low-density a-InGaZnO4 (ρ = 4.75 g/cm³), O atom (bonded to 3 Ga at 1.83 to 1.93 Å), pristine structure from quench run 3 by HSE06 on r2SCAN geometries (remark: such values missed their lab check; a learned potential made the glass) => quadrupole coupling C_Q of ¹⁷O 5.07 MHz